First-principles data

compound; space group; system; theory; result; experiment
ThSi2-type barium digermanide; -; -; r2SCAN+rVV10; "crystallographic density Dx 5.65 g cm⁻³; ΔE vs. competing phases 35 meV atom⁻¹; cohesive energy per atom 4.06 eV/atom; DOS at the Fermi level 0.36 per eV per atom"; density = 5.6 g/cm³ (alpha-ThSi2 type, high-pressure phase, measured density)
cadmium nickel oxide (CdNiO2); No. 227; -; r2SCAN+U; "crystallographic density Dx 7.66 g cm⁻³; ΔE vs. competing phases 68 meV atom⁻¹"; -
Zr6CuGa; Pm-3; -; r2SCAN meta-GGA; "crystallographic density Dx 6.95 g cm⁻³; ΔE vs. competing phases 81 meV atom⁻¹; cohesive energy per atom 5.28 eV/atom; DOS at the Fermi level 0.97 per eV per atom"; -
cesium gallium hydride (CsGa2H7); No. 148; -; r2SCAN+rVV10; "crystallographic density Dx 2.69 g cm⁻³; ΔE vs. competing phases 75 meV atom⁻¹; cohesive energy per atom 2.42 eV/atom"; -
intermetallic BaZn2Sn2; No. 129; -; r2SCAN+rVV10; "crystallographic density Dx 6.68 g cm⁻³; ΔE vs. competing phases -27 meV atom⁻¹; cohesive energy per atom 3.00 eV/atom; DOS at the Fermi level 0.25 per eV per atom"; density = 6.63 g/cm³ (CaBe2Ge2 type, measured density)
RbHClF; No. 160; -; r2SCAN meta-GGA; "crystallographic density Dx 2.15 g cm⁻³; ΔE vs. competing phases 25 meV atom⁻¹"; -
ScI3; R-3; no spin; r2SCAN meta-GGA; "crystallographic density Dx 4.35 g cm⁻³; cohesive energy per atom 3.40 eV/atom"; ScI3 (R-3): density = 4.7 g/cm³, cohesive energy = 3.23 eV per atom (heats of formation)
lithium chromium fluoride (LiCrF6); No. 148; -; r2SCAN+U; "crystallographic density Dx 3.10 g cm⁻³; ΔE vs. competing phases -22 meV atom⁻¹"; -